{"formula": "orthorhombic FrPaB2O6", "sg": "Pmn2_1", "xc": "DFT-r2SCAN", "quadrupole coupling size (B) [MHz]": 2.99, "highest NQR line (B) [MHz]": 1.51}